- Ru-Al compound Ru2Al3 (I4/mmm, no. 139), Cr diffusing by the vacancy mechanism, Al-site substitutional–vacancy pair, vacancy also on the Al site: r²SCAN (remark: not checked against measurements) vacancy–solute binding energy, positive for attraction 0.05 eV
- gas-phase ion-pair formation e⁻ + Ru(NH2)(hfac)(CO)2 → Ru(hfac)(CO)2⁺ + NH2⁻ + e⁻, hfac: hexafluoroacetylacetonato: B2GP-PLYP-D3(BJ)//ωB97X-D3(BJ) (remark: not checked against measurements) 0 K thermochemical threshold energy 10.23 eV
- elementary reaction cyclo[C(CH2CH3)(SiI2)CHCHCHCH]_ads → cyclo[C(CH2CH3)(SiI)CHCHCHCH]_ads + I_ads over Ni/Si-terminated NiSi(010) (axis setting b < a < c): optB88-vdW//rev-vdW-DF2 (remark: the same calculation in rev-vdW-DF2 missed its lab check) intrinsic activation energy of the surface step, from the adsorbed reactant 0.24 eV
- alpha-Al2O3 (R-3c), As on Al's site, net spin 1 μB at charge -1 and 0 μB at charge -2: HISS (remark: such values missed their lab check) Franck–Condon shift d_FC in charge state -1, from the geometry of charge state -2 1.81 eV, S (q = -1, from the q = -2 geometry) 38, accepting-mode phonon energy ħΩ for charge state -1, along the -1/-2 configuration coordinate 41 meV, Franck–Condon shift d_FC in charge state -2, from the geometry of charge state -1 1.57 eV, S (q = -2, from the q = -1 geometry) 35, accepting-mode phonon energy ħΩ for charge state -2, along the -1/-2 configuration coordinate 38 meV
- CH2CHCC* dissociation to CHCHCC* + H* on the Ti5Si3(0001) surface exposing both Si and Ti: r2SCAN+rVV10//rev-vdW-DF2 (remark: not checked against measurements; run without spin, with rev-vdW-DF2's change with spin added; the program warned about an electronic state) reaction energy with each species adsorbed separately -0.82 eV
- bilayer of a-SiO2 on top of a-InGaZnO4, O atom (bonded to 2 Si at 1.63 to 1.66 Å with an angle of 131°; 1.5 Å from the defect's centre; 5.4 Å into the amorphous SiO2 from the interface) at interstitial H (charge +1; 4.1 Å into the amorphous SiO2 from the interface) in a stack: HSE (remark: one small model of the interface) ground-state IAO charge of O -0.90 e
- hydroxylated (-111) face of monoclinic-phase HfO2 with singly coordinated OH at 2.3 nm⁻² and bridging OH at 2.3 nm⁻², gain peak (mostly the antisymmetric deformation of CH3 bonded to C; the lower in wavenumber of 2 such) in the infrared difference spectrum (after less before, reacting groups only, field normal to the surface, 20 cm-1 line width) of the step O-H* + AlEt3 → O-AlEt2* + C2H6, cell covering 1.3 square nanometres: r2SCAN+rVV10 (remark: not checked against measurements; the product may have lower forms) IR intensity gain per cell, expressed as a single line of equal peak height 2.2 km/mol
- aqueous half-reaction [Ru(HO2)2(H2O)4]²⁺ + e⁻ ⇌ [Ru(HO2)2(H2O)4]⁺, ligand, in any protonation state: peroxide: ωB97M-V/SMD//B3LYP-D4 with no outer waters and a literature proton hydration energy (remark: this method missed its lab check; the method's mean absolute error on like measurements is 0.49 V; a ligand is largely a radical, so the oxidation state is only formal) standard redox potential (vs. SHE) 1.73 V
- antipolar orthorhombic (Pbca) ZrO2 co-doped with 6.25 cat.% La and 3.12 cat.% W, fully relaxed, single Zr29La2WO64 SQS: HSE06 on r2SCAN+rVV10 geometries (remark: not checked against measurements) ΔE relative to the polar Pca2_1 phase -6.6 meV per formula unit
- acid hydrolysis of the Ta–N bond by aqueous H3O⁺ in the TaO(OH)2-NHTaO(OH)2 cluster model of an oxidized tantalum nitride surface, microsolvated by 3 additional H2O, c(etchant) = 1 mol/L, bond hydrolysis: ωB97M-V/SMD//B3LYP-D4 (remark: this method missed its lab check; the change with temperature is unreliable; the metal has fewer neighbors than in many solids, so may react far more easily than its film; the metal may hold too few waters; ωB97M-V's barriers on metals are below measured ones; forms with a further bridge, which can be much lower, were left out) ΔG‡(80 °C, largest rise from reactants or any earlier minimum) 49.7 kJ/mol, log10 of the reaction rate per bond in 1/s from the Eyring equation at 80 °C with 1 M etchant 5.5, ΔG‡(160 °C, largest rise from reactants or any earlier minimum) 51.2 kJ/mol, log10 of the reaction rate per bond in 1/s from the Eyring equation at 160 °C with 1 M etchant 6.8
- the gas-phase protolysis SiHCl2NH2 + NH3 → SiCl2(NH2)2 + H2: transition-state theory with Eckart tunneling on r2SCAN-D4//ωB97X-D3(BJ) (remark: the same calculation in ωB97M-V missed its lab check on rates) log10 of the bimolecular rate constant in cm³/(molecule·s) at 100 °C (high-pressure limit) -29.7, log10 of the bimolecular rate constant in cm³/(molecule·s) at 200 °C (high-pressure limit) -26.6, log10 of the bimolecular rate constant in cm³/(molecule·s) at 300 °C (high-pressure limit) -24.5, log10 of the bimolecular rate constant in cm³/(molecule·s) at 400 °C (high-pressure limit) -22.9
- clean Ru(0001), band of the antisymmetric C-H stretch of CH3 bonded to O (2 modes per cell) at the reacting site before the step OMe* → O* + CH3* (earlier: OMe is adsorbed alone), cell covering 1.0 square nanometres: GGA-PBEsol average length of the bonds undergoing the stretching vibration 1.103 Å
- β-Si3N4 (P6_3/m, no. 176), Hf-on-Si substitution adjacent to a P-on-Si substitution, charge 0, spin 1/2, about C1 symmetry, nucleus: Si with 4 N at 1.68 to 1.76 Å, 2.93 Å from the atom with the most spin: DD-PBE0 on HSE06 geometries (remark: this charge is never the stable one; the isotropic part lacks core polarization) ²⁹Si isotropic hf coupling (A_xx + A_yy + A_zz)/3 0.11 MHz, ²⁹Si anisotropic hyperfine parameter b (with A∥ = a + 2b) -3.46 MHz
- Ga dangling bond backed by two As atoms and one O atom near the Al2O3 interface with the cation-terminated (001) face of In0.5Ga0.5As, 0.5 Å into the In0.5Ga0.5As from interface 2, the lower cation-terminated (001) face of In0.5Ga0.5As against Al2O3, total charge 0, reaction: Ga-H → bare Ga + H on a nearby anion: RPBE (remark: one path at one site in one model; the products have a lower arrangement; not checked against measurements) backward barrier 0.26 eV, energy of the final state relative to the initial state 0.62 eV
- HfSiO4 (I41/amd), Y on Hf's site next to a vacancy of O, charge 0, spin 1/2, about Cs symmetry, nucleus: O with 1 Si at 1.62 Å and 2 Hf at 2.13 to 2.29 Å, 1.62 Å from the atom with the most spin, mean of 2 alike: r2SCAN on HSE06 geometries (remark: this charge is never the stable one; in a test radical the isotropic part was over 25% off the all-electron value) isotropic ¹⁷O hyperfine constant A_iso -34.0 MHz, anisotropic ¹⁷O hyperfine coupling constant b (A∥ = a + 2b) -10.1 MHz
- reaction Co(iPr-dad)2* → Co(iPr-dad)* + iPr-dad* on Si-terminated CoSi2(111) precovered with 5.4 Cl per nm², 1.49 nm² cell, iPr-dad: 1,4-diisopropyl-1,4-diazabutadiene: r2SCAN+rVV10//rev-vdW-DF2 (remark: the same calculation in rev-vdW-DF2 missed its lab check on clean surfaces' barriers; DFT didn't follow the whole path; it binds differently on the clean surface) difference in gas-referenced transition-state energy between the covered and clean surfaces (covered − clean) 0.99 eV
- regular Si-Si bond with added 2 F near the interface of SiO2 on relaxed Si0.25Ge0.75(001), z = 0.7 Å into Si0.25Ge0.75, with z = 0 at interface 2: HISS (remark: one site in one model; not checked against measurements) E_pass (vs. F2 molecules, E_F at Si0.25Ge0.75 midgap, exothermic if negative) -8.18 eV, passivation reaction energy (negative if exothermic) from 2 HF, releasing H2 (Fermi level at mid-gap of Si0.25Ge0.75) -2.10 eV
- structurally rearranged, initially clean (001) face of monoclinic ZrO2 that has adsorbed 11.2 HF molecules per square nanometer, simulation cell with a 1.07 nm² cross-section parallel to the surface: r2SCAN+rVV10 (remark: a rebuilt layer, which a real surface needn't reach) mean net atomic charge (Bader) of added F with 2 Zr neighbors -0.78 e, r(F-Zr), average bond length for added F atoms bonded to 2 Zr 2.127 Å
- reaction MoO2Cl2* + B* → MoO2Cl* + BCl* on Mo(321) precovered with 16.2 B per nm², 1.11 nm² of surface per periodic cell: harmonic transition-state theory on RPBE//rev-vdW-DF2 (remark: it may split as it lands; the barrier may be far too high, as the path may not begin at the reactant's lowest pose; the surface itself rearranges; the layer rearranges into a higher form than its reference, and a lower one may exist; the search may have missed a lower arrangement of the layer; may be too fast, as any rise to the separated fragments isn't counted) log10(k_f/s⁻¹) at 200 °C, per site at unit coverages -1.6, log10(k_f/s⁻¹) at 300 °C, per site at unit coverages 0.9, log10(k_f/s⁻¹) at 400 °C, per site at unit coverages 2.7
- amorphous oxide of Ga and Zn in the atomic ratio 5:1, O atom (bonded to 3 Ga; to 2 Ga and 1 Zn without the defect; 2.67 Å from the defect) at interstitial H (charge -1; as H on metal; nearest metals Ga at 1.5 Å, Zn at 2.2 Å, Ga at 2.7 Å, Ga at 3.0 Å and Ga at 3.3 Å): r²SCAN (remark: not checked against measurements; a learned potential made the glass; usually not the lowest form at this charge; includes a lasting rearrangement of the glass; without the cell's charged background, about 0.2 eV higher per unit of positive charge; with the core hole its sign may differ) initial-state O 1s core-level binding energy shift relative to the O average in the defect-free film -0.68 eV, initial-state contribution to the O 1s binding energy shift, referenced to the same atom with no defect present -0.29 eV
- Si2N2O, Si recoil, sinoite structure, c < b < a, PKA bonded to 3 N and 1 O, 200-atom cell, 0 K, launched about 3° off one of its bond axes, towards that neighbour, 3° from the nearest bond direction, 97° from c, impact parameter 0.1 Å to the O atom 1.6 Å ahead, single trajectory at E_PKA = 32.6 eV: r2SCAN molecular dynamics PKA displacement magnitude Δr(t = 415.71 fs) 0.32 Å
- SiO2(101) (α-cristobalite, 4.9 single silanols/nm²), band of the Si-O stretch of OH bonded to Si (mixed with the motion of the slab's own bonds; the lower in wavenumber of 2 such; 2 modes per cell) at the reacting site after the step O-H* + SiMe3(OMe) → O-SiMe2(OMe)* + CH4, cell covering 1.6 square nanometres: rev-vdW-DF2 (remark: the product may have lower forms) average length of the bonds undergoing the stretching vibration 1.637 Å
- amorphous oxide of In and Ga in the atomic ratio 1:5, Ga atom (bonded to 4 O at 1.84 to 1.89 Å) (the highest in coupling of 3 such), no defects, quench #3: r²SCAN (remark: such values missed their lab check; a learned potential made the glass) ⁷¹Ga quadrupole coupling C_Q (eQV_zz/h) 12.7 MHz, quadrupolar asymmetry parameter η_Q 0.34
- aqueous cleavage of the Si-O bond of SiF3-OAl(OH)3⁻ (a cluster model of a silicate of Al) by F⁻, extra explicit waters: 3, etchant: 1 M, mechanism: associative: ωB97M-V/C-PCM//B3LYP-D4 (remark: this method missed its lab check; in ωB97M-V/SMD it lies below a neighboring minimum, so is no barrier from that side; continuum solvation is poor at so high a charge; includes the metal's uptake of water; the metal may hold too few waters; forms with a further bridge, which can be much lower, were left out) free energy of the Si–F bond-forming transition state TS1 relative to the isolated reactants at 25 °C 35.9 kJ/mol